DFT results

[HSE06 ΔSCF on r2SCAN geometries] amorphous InGaZnO4, In atom (with a share of the trapped electrons; neighbours O at 2.16, 2.16, 2.21 and 2.29 Å; nearest metal Zn at 2.79 Å; 1.71 Å from the defect) at an O vacancy (charge 0; the missing O was bonded to 1 In and 3 Zn; nearest metals Zn at 1.6 Å, In at 1.7 Å, Zn at 1.8 Å, Zn at 2.8 Å and Zn at 3.3 Å) (remark: not checked against measurements; a learned potential made the glass; includes a lasting rearrangement of the glass): core-electron binding energy shift ΔCEBE of In 3d from the In mean in the defect-free film = -0.58 eV